Computed values

Formula  Space group  Functional  Remark  Formation energy referenced to the Pbcm phases of PbO and PbS [meV/atom]
Pb2SO  Pmc21  DFT-LDA  doubtful: it includes the strain energy of another functional's geometry  165.6